DFT results

With RPBE, we obtain for B replacing Si at a (111) twin boundary in NiSi (MnP-type) (0.88 solute atoms per nm²) (remark: not checked against measurements) a segregation energy at the most favourable site relative to the corresponding bulk NiSi site, negative if bound of -0.50 eV.